Relaxed structures from a DFT study of Mg on Ga's site next to interstitial Li in GaAs (F-43m)

They can include metastable forms and reference structures, such as a clean host or a free molecule. Learned potentials proposed many of the starting structures, and made any amorphous part.

A periodic cell (As128Ga127LiMg), relaxed in HSE06:
257
Lattice="-11.3671 11.3671 11.3671 11.3671 -11.3671 11.3671 11.3671 11.3671 -11.3671" pbc="T T T"
Li 8.565 8.525 -8.525
Mg 11.458 8.525 -8.525
Ga 8.512 11.43 -8.494
As 7.086 7.083 -7.083
As 12.856 7.04 -7.04
As 9.91 10.006 -7.045
Ga 5.652 5.652 -5.652
Ga 11.403 5.669 -5.669
Ga 14.235 8.492 -5.67
Ga 5.676 11.376 -5.675
Ga 8.512 8.557 -5.62
As 7.113 4.259 -4.259
As 4.256 7.111 -4.256
As 9.955 7.099 -4.264
As 12.795 9.935 -4.27
As 4.255 12.794 -4.257
As 12.792 4.239 -4.238
As 7.073 9.958 -4.229
Ga 5.684 2.841 -2.84
Ga 11.369 2.83 -2.829
Ga 17.051 2.843 -2.843
Ga 2.837 5.683 -2.838
Ga 8.53 5.69 -2.84
Ga 14.214 5.681 -2.84
Ga 5.668 8.526 -2.819
Ga 11.369 8.527 -2.843
Ga 2.837 11.369 -2.837
Ga 8.524 11.374 -2.831
Ga 5.681 14.214 -2.837
Ga 2.839 17.056 -2.836
As 7.112 1.424 -1.424
As 12.787 1.412 -1.412
As 18.48 1.425 -1.424
As 4.266 4.267 -1.423
As 9.948 4.263 -1.421
As 15.633 4.261 -1.416
As 1.419 7.105 -1.418
As 7.105 7.105 -1.418
As 12.79 7.104 -1.423
As 4.251 9.949 -1.409
As 9.947 9.947 -1.421
As 1.42 12.791 -1.418
As 7.101 12.793 -1.415
As 4.261 15.634 -1.417
As 1.428 18.483 -1.414
Ga 0.036 0.015 -0.015
Ga 5.689 0.005 -0.005
Ga 11.363 -0.003 0.004
Ga 17.019 0.032 -0.031
Ga 2.847 2.843 -0.003
Ga 8.528 2.846 -0.001
Ga 14.204 2.845 -0.001
Ga 0.001 5.681 0.003
Ga 5.685 5.685 0.002
Ga 11.368 5.686 -0.003
Ga 2.835 8.525 0.008
Ga 8.526 8.528 0.001
Ga 0 11.368 0
Ga 5.681 11.369 0.004
Ga 2.839 14.214 0.005
As 1.489 -1.356 1.356
As 7.103 -1.42 1.421
As 12.784 -1.423 1.423
As 18.453 -1.399 1.399
As -1.412 1.419 1.415
As 4.291 1.447 1.417
As 9.945 1.421 1.421
As 15.623 1.428 1.428
As 1.423 4.261 1.421
As 7.115 4.273 1.42
As 12.786 4.265 1.421
As -1.418 7.103 1.424
As 4.262 7.104 1.422
As 9.949 7.108 1.419
As 1.418 9.948 1.424
As 7.104 9.946 1.421
As 12.785 9.943 1.419
As -1.42 12.788 1.421
As 4.263 12.79 1.423
As 1.428 15.637 1.432
As 4.256 18.474 1.423
Ga 5.678 -2.842 2.842
Ga 11.361 -2.842 2.842
Ga 17.005 -2.842 2.842
Ga 2.868 0.013 2.808
Ga 8.522 0 2.84
Ga 14.199 0.003 2.842
Ga 0.002 2.84 2.844
Ga 11.364 2.844 2.84
Ga 5.7 2.856 2.84
Ga 17.035 2.865 2.842
Ga -2.841 5.685 2.844
Ga 2.842 5.681 2.842
Ga 8.531 5.69 2.841
Ga 14.202 5.692 2.841
Ga 0.001 8.525 2.842
Ga 5.683 8.525 2.842
Ga 11.368 8.526 2.842
Ga -2.841 11.366 2.839
Ga 2.842 11.37 2.842
Ga 8.532 11.361 2.842
Ga 0.002 14.21 2.84
Ga 5.7 14.195 2.844
Ga 2.868 17.037 2.875
As 7.103 -4.263 4.263
As 12.784 -4.26 4.26
As 4.256 -1.423 4.261
As 9.943 -1.422 4.261
As 15.619 -1.412 4.272
As 1.428 1.414 4.252
As 7.104 1.42 4.262
As 12.784 1.424 4.264
As 18.44 1.455 4.274
As -1.42 4.263 4.263
As 4.263 4.261 4.261
As 9.946 4.264 4.263
As 15.618 4.275 4.265
As -4.263 7.105 4.263
As 1.418 7.102 4.26
As 7.104 7.105 4.262
As 12.785 7.108 4.265
As -1.418 9.948 4.259
As 4.262 9.947 4.262
As 9.949 9.943 4.264
As -4.262 12.785 4.262
As 1.423 12.79 4.263
As 7.115 12.777 4.264
As -1.412 15.631 4.268
As 4.291 15.604 4.267
Ga 5.689 -5.688 5.688
Ga 11.363 -5.68 5.68
Ga 8.522 -2.843 5.684
Ga 14.199 -2.842 5.686
Ga 0.01 0.031 5.715
Ga 5.679 -0.007 5.677
Ga 11.364 -0.004 5.68
Ga 2.839 2.837 5.679
Ga 8.525 2.838 5.679
Ga 14.204 2.846 5.685
Ga -2.843 2.853 5.691
Ga -5.686 5.688 5.685
Ga 0 5.683 5.684
Ga 5.681 5.682 5.679
Ga 11.367 5.683 5.684
Ga -2.836 8.526 5.677
Ga 2.835 8.526 5.676
Ga 8.526 8.523 5.683
Ga -5.682 11.366 5.682
Ga 0.001 11.37 5.681
Ga 5.685 11.366 5.682
Ga -2.837 14.207 5.677
Ga 2.847 14.208 5.687
As 7.111 -7.107 7.108
As 12.787 -7.095 7.095
As 4.291 -4.267 7.13
As 9.945 -4.262 7.105
As 7.104 -1.422 7.104
As 12.784 -1.419 7.107
As -1.425 1.439 7.122
As 4.261 1.417 7.1
As 9.945 1.415 7.098
As -4.266 4.269 7.11
As 1.42 4.26 7.102
As 7.101 4.258 7.098
As 12.787 4.265 7.107
As -7.104 7.106 7.106
As -1.421 7.104 7.103
As 4.251 7.102 7.092
As 9.947 7.104 7.104
As -4.252 9.947 7.094
As 1.419 9.946 7.102
As 7.105 9.946 7.102
As -7.101 12.79 7.1
As -1.419 12.789 7.104
As 4.266 12.784 7.107
Ga 11.369 -8.513 8.513
Ga 8.528 -5.684 8.529
Ga 5.7 -2.844 8.539
Ga 11.364 -2.843 8.527
Ga 2.839 -0.005 8.52
Ga 8.525 -0.004 8.522
Ga 5.68 2.837 8.52
Ga 11.367 2.831 8.515
Ga 0 2.853 8.536
Ga -2.842 5.688 8.529
Ga 2.837 5.682 8.521
Ga 8.524 5.677 8.514
Ga -5.667 8.528 8.511
Ga -0.003 8.527 8.524
Ga 5.668 8.525 8.502
Ga 11.369 8.524 8.527
Ga -8.52 11.37 8.524
Ga -2.839 11.368 8.522
Ga 2.837 11.368 8.522
Ga 8.53 11.361 8.524
As 12.792 -9.922 9.922
As 9.948 -7.105 9.947
As 4.263 -1.422 9.944
As 9.946 -1.421 9.947
As 1.42 1.418 9.944
As 7.101 1.415 9.941
As 9.942 4.245 9.929
As 4.255 4.257 9.94
As -4.263 7.105 9.947
As 1.417 7.103 9.943
As 7.073 7.093 9.913
As -1.422 9.946 9.946
As 4.256 9.94 9.94
As -7.076 9.95 9.921
As 9.955 9.952 9.948
As 7.115 -4.263 9.957
As -1.422 4.269 9.953
Ga 11.377 5.653 11.336
Ga 8.511 8.494 11.304
Ga 8.53 -8.524 11.374
Ga 5.685 -5.682 11.369
Ga 2.842 -2.842 11.365
Ga 8.532 -2.842 11.374
Ga 0 0.001 11.367
Ga 5.681 -0.004 11.365
Ga -2.842 2.846 11.371
Ga 2.837 2.837 11.366
Ga 8.524 2.831 11.36
Ga -5.688 5.691 11.374
Ga -0.003 5.688 11.371
Ga 5.676 5.675 11.358
Ga -2.845 8.527 11.367
Ga 2.832 8.526 11.365
Ga -8.5 8.559 11.354
As 9.91 7.045 12.728
As 7.105 -7.102 12.789
As 4.262 -4.261 12.788
As 7.104 -1.421 12.788
As -1.421 1.42 12.788
As 4.251 1.409 12.786
As 7.073 4.229 12.776
As -4.263 4.264 12.789
As 1.417 4.26 12.787
As -1.424 7.106 12.789
As 4.252 7.096 12.779
Ga 5.683 -2.842 14.209
Ga 2.835 -0.008 14.21
Ga -0.003 2.84 14.21
Ga 5.668 2.819 14.208
Ga 8.512 5.621 14.177
Ga -2.845 5.684 14.211
Ga 2.832 5.681 14.209
As 4.262 -1.422 15.63
As 1.419 1.419 15.63
As -1.422 4.262 15.629
As 4.256 4.256 15.623
Ga 2.842 -2.841 17.053
Ga 0.001 -0.002 17.053
Ga -2.839 2.838 17.052
Ga 2.837 2.839 17.052
As 1.423 -1.42 18.474
As -1.419 1.421 18.472

A periodic cell (As128Ga127LiMg), relaxed in DD-r2SCAN (8.6% exact exchange):
257
Lattice="-11.3151 11.3151 11.3151 11.3151 -11.3151 11.3151 11.3151 11.3151 -11.3151" pbc="T T T"
Li 8.519 8.486 -8.486
Mg 11.411 8.486 -8.486
Ga 8.473 11.379 -8.455
As 7.051 7.049 -7.048
As 12.8 7.005 -7.005
As 9.865 9.96 -7.012
Ga 5.625 5.626 -5.625
Ga 11.352 5.642 -5.641
Ga 8.473 8.517 -5.594
Ga 14.171 8.453 -5.643
Ga 5.65 11.324 -5.648
As 7.08 4.239 -4.239
As 12.734 4.218 -4.218
As 4.236 7.078 -4.236
As 9.91 7.066 -4.244
As 7.041 9.912 -4.209
As 12.736 9.89 -4.25
As 4.236 12.735 -4.237
Ga 5.658 2.827 -2.827
Ga 11.317 2.816 -2.816
Ga 16.973 2.83 -2.83
Ga 2.824 5.657 -2.825
Ga 8.491 5.664 -2.827
Ga 14.15 5.655 -2.827
Ga 5.642 8.487 -2.805
Ga 11.318 8.488 -2.83
Ga 2.825 11.316 -2.824
Ga 8.485 11.322 -2.817
Ga 5.655 14.149 -2.823
Ga 2.827 16.977 -2.823
As 7.079 1.417 -1.417
As 12.729 1.405 -1.405
As 18.395 1.418 -1.418
As 4.246 4.248 -1.416
As 9.903 4.243 -1.414
As 15.562 4.241 -1.41
As 1.412 7.072 -1.411
As 7.073 7.073 -1.412
As 12.732 7.071 -1.416
As 4.232 9.903 -1.402
As 9.901 9.901 -1.414
As 1.414 12.732 -1.412
As 7.069 12.735 -1.408
As 4.242 15.562 -1.41
As 1.421 18.398 -1.407
Ga 0.037 0.016 -0.016
Ga 5.664 0.004 -0.004
Ga 11.311 -0.004 0.004
Ga 16.94 0.032 -0.032
Ga 2.835 2.83 -0.003
Ga 8.489 2.832 0
Ga 14.139 2.832 -0.001
Ga 0.001 5.655 0.003
Ga 5.659 5.659 0.002
Ga 11.316 5.66 -0.003
Ga 2.822 8.485 0.008
Ga 8.487 8.489 0.001
Ga 0 11.315 0
Ga 5.655 11.317 0.004
Ga 2.827 14.149 0.005
As 1.485 -1.347 1.348
As 7.07 -1.414 1.414
As 12.726 -1.417 1.417
As 18.366 -1.391 1.391
As -1.405 1.413 1.409
As 4.273 1.441 1.41
As 9.899 1.415 1.415
As 15.551 1.421 1.421
As 1.417 4.241 1.414
As 12.727 4.246 1.415
As 7.083 4.254 1.414
As -1.411 7.07 1.418
As 4.243 7.072 1.416
As 9.904 7.076 1.413
As 1.412 9.903 1.418
As 7.072 9.901 1.415
As 12.727 9.897 1.413
As -1.414 12.729 1.414
As 4.244 12.731 1.416
As 1.421 15.565 1.425
As 4.237 18.389 1.417
Ga 5.652 -2.829 2.829
Ga 11.309 -2.829 2.829
Ga 16.925 -2.829 2.829
Ga 2.855 0.014 2.795
Ga 8.483 0 2.827
Ga 14.134 0.003 2.829
Ga 0.003 2.827 2.831
Ga 5.674 2.843 2.827
Ga 11.312 2.831 2.828
Ga 16.957 2.852 2.83
Ga -2.828 5.658 2.831
Ga 2.83 5.655 2.829
Ga 8.493 5.664 2.829
Ga 14.137 5.665 2.828
Ga 0.001 8.486 2.829
Ga 5.657 8.486 2.829
Ga 11.316 8.486 2.829
Ga -2.828 11.314 2.827
Ga 2.83 11.317 2.829
Ga 8.493 11.308 2.829
Ga 0.003 14.145 2.827
Ga 5.674 14.129 2.831
Ga 2.855 16.958 2.863
As 7.07 -4.243 4.244
As 12.726 -4.241 4.241
As 4.237 -1.416 4.241
As 9.897 -1.416 4.242
As 1.421 1.407 4.233
As 7.071 1.413 4.243
As 12.726 1.417 4.245
As -1.414 4.243 4.244
As 4.244 4.241 4.242
As 9.901 4.244 4.244
As 15.547 4.255 4.246
As -4.243 7.072 4.243
As 1.412 7.07 4.24
As 7.072 7.072 4.243
As 12.727 7.075 4.245
As -1.411 9.902 4.24
As 4.243 9.901 4.242
As 9.904 9.897 4.245
As -4.242 12.727 4.243
As 1.417 12.731 4.244
As 7.083 12.718 4.244
As 4.273 15.532 4.248
As -1.405 15.559 4.249
As 15.547 -1.405 4.253
As 18.356 1.448 4.255
Ga 2.822 8.487 5.65
Ga 5.664 -5.662 5.662
Ga 11.311 -5.654 5.654
Ga 8.483 -2.83 5.658
Ga 14.134 -2.829 5.661
Ga 0.009 0.031 5.689
Ga 5.653 -0.007 5.651
Ga 11.312 -0.004 5.654
Ga -2.83 2.84 5.665
Ga 2.826 2.824 5.653
Ga 8.486 2.825 5.653
Ga 14.14 2.833 5.659
Ga -5.66 5.662 5.659
Ga 0 5.657 5.658
Ga 5.655 5.656 5.654
Ga 11.315 5.657 5.658
Ga -2.822 8.487 5.651
Ga 8.487 8.484 5.657
Ga -5.656 11.313 5.656
Ga 0.001 11.318 5.655
Ga 5.659 11.313 5.656
Ga -2.824 14.142 5.652
Ga 2.835 14.142 5.661
As 7.079 -7.075 7.075
As 12.729 -7.062 7.063
As 4.273 -4.247 7.098
As 9.899 -4.243 7.072
As 7.071 -1.415 7.071
As 12.726 -1.413 7.075
As -1.418 1.433 7.09
As 4.241 1.41 7.068
As 9.9 1.408 7.066
As -4.246 4.249 7.077
As 1.414 4.241 7.07
As 7.069 4.238 7.066
As 12.729 4.246 7.075
As -7.071 7.073 7.074
As -1.415 7.072 7.071
As 4.232 7.07 7.06
As 9.901 7.072 7.072
As -4.232 9.901 7.061
As 1.412 9.9 7.069
As 7.073 9.9 7.069
As -7.069 12.731 7.068
As -1.412 12.73 7.072
As 4.246 12.725 7.074
Ga 11.317 -8.473 8.474
Ga 8.489 -5.658 8.49
Ga 5.674 -2.831 8.501
Ga 11.312 -2.83 8.488
Ga 2.826 -0.005 8.481
Ga 8.486 -0.004 8.483
Ga 0 2.84 8.498
Ga 5.655 2.824 8.481
Ga 11.315 2.817 8.475
Ga -2.829 5.662 8.49
Ga 2.825 5.656 8.482
Ga 8.485 5.65 8.475
Ga -5.641 8.488 8.472
Ga -0.003 8.488 8.485
Ga 5.642 8.486 8.463
Ga 11.318 8.484 8.488
Ga -8.48 11.318 8.485
Ga -2.826 11.316 8.483
Ga 2.824 11.316 8.483
Ga 8.491 11.309 8.485
As 12.734 -9.876 9.876
As 9.903 -7.072 9.901
As 7.083 -4.244 9.912
As 4.244 -1.416 9.899
As 9.901 -1.414 9.902
As 1.414 1.412 9.899
As 7.069 1.408 9.896
As -1.415 4.25 9.907
As 4.236 4.237 9.895
As 9.897 4.225 9.883
As -4.244 7.073 9.902
As 1.411 7.071 9.898
As 7.041 7.06 9.867
As -7.042 9.905 9.875
As -1.416 9.9 9.901
As 4.236 9.894 9.894
As 9.91 9.907 9.902
Ga 8.491 -8.485 11.321
Ga 5.659 -5.656 11.317
Ga 2.83 -2.829 11.313
Ga 8.493 -2.829 11.322
Ga 0 0.001 11.315
Ga 5.655 -0.004 11.314
Ga -2.829 2.833 11.32
Ga 2.824 2.824 11.314
Ga 8.485 2.818 11.308
Ga 5.65 5.649 11.306
Ga 11.324 5.626 11.284
Ga -5.662 5.664 11.322
Ga -0.003 5.662 11.319
Ga -8.46 8.52 11.301
Ga -2.832 8.488 11.315
Ga 2.819 8.487 11.312
Ga 8.473 8.455 11.252
As 7.073 -7.069 12.73
As 4.243 -4.242 12.729
As 7.072 -1.415 12.73
As -1.415 1.413 12.729
As 4.232 1.402 12.727
As -4.244 4.244 12.731
As 1.411 4.24 12.728
As 7.041 4.209 12.718
As 9.865 7.012 12.67
As -1.418 7.073 12.731
As 4.232 7.063 12.72
Ga 5.657 -2.829 14.144
Ga 2.822 -0.008 14.145
Ga -0.003 2.827 14.145
Ga 5.642 2.806 14.143
Ga 8.473 5.594 14.113
Ga -2.832 5.658 14.146
Ga 2.819 5.655 14.144
As 4.243 -1.416 15.559
As 1.412 1.412 15.558
As -1.416 4.243 15.558
As 4.236 4.236 15.552
Ga 2.83 -2.829 16.975
Ga 0.001 -0.003 16.976
Ga -2.826 2.825 16.974
Ga 2.824 2.825 16.974
As 1.417 -1.414 18.389
As -1.412 1.414 18.387

A periodic cell (As128Ga127LiMg), relaxed in r2SCAN:
257
Lattice="-11.3357 11.3357 11.3357 11.3357 -11.3357 11.3357 11.3357 11.3357 -11.3357" pbc="T T T"
Li 8.532 8.502 -8.502
Mg 11.431 8.502 -8.502
Ga 8.488 11.399 -8.47
As 7.063 7.061 -7.061
As 12.822 7.018 -7.018
As 9.885 9.978 -7.026
Ga 11.373 5.652 -5.652
Ga 14.197 8.467 -5.653
Ga 5.66 11.345 -5.659
Ga 5.635 5.635 -5.635
Ga 8.488 8.534 -5.604
As 9.928 7.079 -4.252
As 12.76 9.908 -4.258
As 7.093 4.247 -4.247
As 12.757 4.226 -4.226
As 4.243 7.091 -4.243
As 7.053 9.93 -4.217
As 4.243 12.759 -4.245
Ga 5.669 2.832 -2.832
Ga 11.338 2.821 -2.821
Ga 17.004 2.835 -2.835
Ga 2.829 5.667 -2.83
Ga 8.507 5.674 -2.832
Ga 14.176 5.665 -2.832
Ga 5.653 8.502 -2.81
Ga 11.338 8.504 -2.835
Ga 2.83 11.337 -2.829
Ga 8.501 11.343 -2.822
Ga 5.665 14.175 -2.828
Ga 2.832 17.009 -2.828
As 7.092 1.42 -1.42
As 12.752 1.407 -1.407
As 18.429 1.421 -1.421
As 15.59 4.249 -1.412
As 4.254 4.255 -1.419
As 9.921 4.251 -1.417
As 1.415 7.085 -1.414
As 7.086 7.086 -1.414
As 12.755 7.084 -1.419
As 4.239 9.921 -1.404
As 9.919 9.919 -1.417
As 1.416 12.755 -1.414
As 7.081 12.758 -1.41
As 4.249 15.591 -1.413
As 1.424 18.431 -1.409
Ga 0.037 0.016 -0.016
Ga 5.674 0.005 -0.004
Ga 11.331 -0.004 0.004
Ga 16.97 0.033 -0.032
Ga 2.84 2.836 -0.003
Ga 8.505 2.838 -0.001
Ga 14.165 2.838 -0.001
Ga 0.001 5.665 0.003
Ga 5.67 5.67 0.002
Ga 11.337 5.671 -0.003
Ga 2.827 8.501 0.008
Ga 8.502 8.504 0.001
Ga 0 11.336 0
Ga 5.666 11.337 0.004
Ga 2.832 14.175 0.005
As 1.487 -1.351 1.351
As 7.083 -1.417 1.417
As 12.749 -1.419 1.42
As 18.399 -1.393 1.393
As -1.408 1.415 1.411
As 4.281 1.443 1.413
As 9.917 1.417 1.418
As 15.579 1.424 1.424
As 1.419 4.249 1.417
As 7.097 4.262 1.416
As 12.75 4.254 1.417
As -1.413 7.083 1.421
As 4.251 7.084 1.418
As 9.922 7.089 1.416
As 1.415 9.921 1.42
As 7.085 9.919 1.418
As 12.75 9.915 1.415
As -1.416 12.753 1.417
As 4.252 12.755 1.419
As 1.424 15.594 1.428
As 4.245 18.423 1.419
Ga 5.663 -2.834 2.834
Ga 11.33 -2.834 2.834
Ga 16.956 -2.834 2.834
Ga 2.861 0.014 2.8
Ga 8.499 0 2.832
Ga 14.16 0.003 2.834
Ga 0.003 2.832 2.836
Ga 5.685 2.849 2.832
Ga 11.333 2.836 2.833
Ga 16.988 2.857 2.835
Ga -2.833 5.669 2.837
Ga 2.835 5.665 2.834
Ga 8.509 5.675 2.834
Ga 14.163 5.676 2.833
Ga 0.001 8.502 2.834
Ga 5.668 8.502 2.834
Ga 11.337 8.502 2.834
Ga -2.833 11.335 2.832
Ga 2.835 11.338 2.834
Ga 8.508 11.329 2.835
Ga 0.003 14.171 2.832
Ga 5.685 14.155 2.836
Ga 2.861 16.989 2.868
As 12.749 -4.249 4.249
As 4.245 -1.419 4.249
As 9.915 -1.418 4.25
As 1.424 1.41 4.24
As 4.252 4.249 4.249
As 1.415 7.083 4.248
As -1.413 9.92 4.247
As 4.251 9.919 4.25
As 7.083 -4.251 4.251
As 15.575 -1.408 4.26
As 7.084 1.416 4.25
As 12.749 1.42 4.252
As 18.389 1.451 4.263
As -1.416 4.251 4.251
As 9.919 4.252 4.251
As 15.575 4.263 4.253
As -4.251 7.085 4.251
As 7.085 7.085 4.251
As 12.75 7.088 4.253
As 9.922 9.915 4.253
As 7.097 12.741 4.252
As -4.25 12.75 4.25
As 1.42 12.755 4.251
As -1.408 15.588 4.257
As 4.281 15.56 4.255
Ga 5.674 -5.672 5.673
Ga 11.331 -5.664 5.664
Ga 8.499 -2.836 5.668
Ga 14.16 -2.834 5.671
Ga 0.008 0.032 5.7
Ga 5.663 -0.007 5.661
Ga 11.333 -0.004 5.664
Ga -2.835 2.845 5.675
Ga 2.832 2.829 5.663
Ga 8.501 2.83 5.664
Ga 14.165 2.838 5.669
Ga -5.67 5.672 5.67
Ga 0 5.667 5.669
Ga 5.666 5.666 5.664
Ga 11.336 5.667 5.668
Ga -2.827 8.502 5.661
Ga 2.827 8.503 5.66
Ga 8.502 8.499 5.667
Ga -5.666 11.334 5.666
Ga 0.001 11.339 5.665
Ga 5.67 11.334 5.666
Ga -2.829 14.168 5.662
Ga 2.84 14.168 5.671
As 7.092 -7.088 7.088
As 12.752 -7.075 7.075
As 4.281 -4.255 7.111
As 9.917 -4.25 7.085
As 7.084 -1.418 7.084
As 12.749 -1.416 7.088
As -1.421 1.436 7.104
As 4.249 1.413 7.081
As 9.918 1.41 7.078
As 1.416 4.248 7.082
As 7.082 4.246 7.079
As -4.254 4.257 7.09
As 12.752 4.253 7.087
As -7.084 7.086 7.087
As -1.417 7.085 7.084
As 4.239 7.082 7.073
As 9.919 7.085 7.085
As -4.239 9.92 7.074
As 1.415 9.919 7.082
As 7.086 9.918 7.082
As 4.254 12.748 7.087
As -7.081 12.755 7.08
As -1.415 12.753 7.085
Ga 11.338 -8.489 8.489
Ga 8.505 -5.669 8.506
Ga 5.685 -2.836 8.517
Ga 11.333 -2.835 8.504
Ga 2.832 -0.005 8.497
Ga 8.501 -0.004 8.498
Ga 0 2.845 8.513
Ga 5.665 2.829 8.497
Ga 11.336 2.822 8.491
Ga -2.834 5.672 8.506
Ga 2.83 5.666 8.497
Ga 8.501 5.661 8.491
Ga -5.651 8.504 8.487
Ga -0.003 8.503 8.5
Ga 5.653 8.501 8.479
Ga 11.338 8.5 8.503
Ga -8.496 11.339 8.5
Ga -2.831 11.337 8.498
Ga 2.829 11.337 8.498
Ga 8.507 11.329 8.501
As 12.757 -9.894 9.894
As 9.921 -7.085 9.919
As 7.097 -4.252 9.93
As 4.252 -1.419 9.917
As 9.919 -1.417 9.92
As 1.416 1.414 9.916
As 7.082 1.411 9.914
As 4.244 4.245 9.913
As 9.915 4.232 9.9
As -1.418 4.257 9.925
As -4.251 7.086 9.92
As 1.413 7.083 9.916
As 7.053 7.073 9.885
As -7.055 9.923 9.893
As -1.418 9.918 9.919
As 4.243 9.912 9.912
As 9.928 9.924 9.921
Ga 8.507 -8.5 11.342
Ga 5.67 -5.666 11.338
Ga 2.835 -2.834 11.334
Ga 8.509 -2.834 11.343
Ga 0 0 11.336
Ga 5.666 -0.004 11.334
Ga -2.834 2.838 11.34
Ga 2.83 2.829 11.334
Ga 8.501 2.823 11.329
Ga 11.344 5.636 11.304
Ga -5.672 5.675 11.343
Ga -0.003 5.672 11.34
Ga 5.66 5.659 11.327
Ga -8.475 8.536 11.322
Ga -2.837 8.504 11.336
Ga 2.824 8.502 11.333
Ga 8.488 8.47 11.273
As 7.053 4.217 12.741
As 9.885 7.026 12.694
As 4.239 7.075 12.743
As 7.086 -7.082 12.754
As 4.251 -4.25 12.753
As 7.085 -1.418 12.753
As -1.417 1.416 12.753
As 4.239 1.405 12.751
As 1.413 4.248 12.752
As -4.251 4.252 12.754
As -1.42 7.086 12.754
Ga 8.488 5.605 14.138
Ga 5.668 -2.834 14.17
Ga 2.827 -0.008 14.171
Ga -0.003 2.832 14.171
Ga 5.653 2.811 14.169
Ga -2.837 5.668 14.172
Ga 2.824 5.665 14.17
As 4.251 -1.418 15.587
As 1.415 1.414 15.587
As 4.243 4.243 15.58
As -1.418 4.25 15.586
Ga 2.835 -2.834 17.006
Ga 0.001 -0.003 17.007
Ga -2.831 2.83 17.005
Ga 2.829 2.83 17.005
As 1.419 -1.417 18.423
As -1.415 1.416 18.421
